First-principles data

reduced-density amorphous InGaZnO4 (ρ = 4.75 g cm⁻³), Ga atom (bonded to 4 O; 2.26 Å from the defect) at interstitial H (charge -1; as a hydroxyl; nearest metals Ga at 2.3 Å, Zn at 2.4 Å, In at 2.6 Å, Zn at 2.9 Å and In at 3.0 Å) / DFT-r2SCAN (remark: such values missed their lab check; a learned potential made the glass; metals trap two of the electrons, and in HSE06 such forms are almost never as stable as charge +1) / ⁷¹Ga quadrupole coupling C_Q (eQV_zz/h) -18.5 MHz / electric field gradient asymmetry parameter 0.71